Calculated properties

* C_O near the a-SiO₂/a-InGaZnO₄ interface (model 2), 6.6 Å into the amorphous InGaZnO4 from interface 1: HSE06 hybrid DFT (remark: one site in one model; one charge is only metastable; the glass itself may hold the carrier; includes a wider rearrangement of the stack; an unsure charge correction; this method missed its lab check) transition level above valence band of amorphous InGaZnO4 (+6/+4) 2.63 eV